DFT results

Q: What does HSE06 hybrid DFT give for LiAgPdF6 [P-31c, trigonal]?
A: The theoretical lowest direct bandgap is 2.17 eV and the theoretical SOC-corrected band gap is 2.13 eV.

Task: estimate the r2SCAN meta-GGA result for CdTi(SO4)3 [R3c].
Answer: theoretical lowest direct bandgap 2.85 eV

Q: What does HSE06 hybrid DFT give for RbSr4(BO3)3 [Ama2, orthorhombic]?
A: The theoretical lowest direct bandgap is 6.11 eV and the theoretical SOC-corrected band gap is 6.11 eV.

Task: estimate the HSE06 hybrid DFT result for Sr2InZrS5 [Cmc2_1, orthorhombic].
Answer: theoretical lowest direct bandgap 0.59 eV

Task: estimate the HSE06 hybrid DFT result for C30H32N6NiO4P2S4 [P-1].
Answer: theoretical lowest direct bandgap 1.68 eV

Task: estimate the HSE06 hybrid DFT result for ordered Ga0.5Al0.5Se [I4/mcm, tetragonal].
Answer: theoretical lowest direct bandgap 0.68 eV and theoretical SOC-corrected band gap 0.58 eV

Task: estimate the r2SCAN meta-GGA result for GaZrF5 [P2_1/c, monoclinic].
Answer: theoretical lowest direct bandgap 3.62 eV

Q: What does HSE06 hybrid DFT give for Ba2InUS6 [P2_1/c, monoclinic]?
A: The theoretical lowest direct bandgap is 2.31 eV.

Task: estimate the HSE06 hybrid DFT result for Ti2PdPtGe2 [Pm, monoclinic].
Answer: theoretical lowest direct bandgap 1.26 eV, theoretical SOC-corrected band gap 1.13 eV and theoretical direct band gap with SOC 1.20 eV

Q: What does r2SCAN+rVV10 give for N3H13S2O8 [C2/c, monoclinic]?
A: The theoretical lowest direct bandgap is 6.16 eV.

Task: estimate the r2SCAN+rVV10 result for Tl5Sb2Br12 [C2/m, monoclinic].
Answer: theoretical lowest direct bandgap 0.32 eV and theoretical SOC-corrected band gap 0.19 eV

Task: estimate the HSE06 hybrid DFT result for Ho(CO3)(OH) [P212121] (remark: 4f levels left out).
Answer: theoretical lowest direct bandgap 7.35 eV

Task: estimate the r2SCAN+rVV10 result for C20H22N4O6 [P-1, triclinic].
Answer: theoretical lowest direct bandgap 2.57 eV

Task: estimate the HSE06 hybrid DFT result for Fr2NaLuCl6 [Fm-3m, cubic].
Answer: theoretical lowest direct bandgap 6.73 eV, theoretical SOC-corrected band gap 6.71 eV and theoretical direct band gap with SOC 6.71 eV

Task: estimate the HSE06 hybrid DFT result for Sr3HfTi2O9 [P-3m1, trigonal].
Answer: theoretical lowest direct bandgap 4.00 eV, theoretical SOC-corrected band gap 3.77 eV and theoretical direct band gap with SOC 4.00 eV

Task: estimate the HSE06 hybrid DFT result for PtS2O6F2 [P-3].
Answer: theoretical lowest direct bandgap 4.26 eV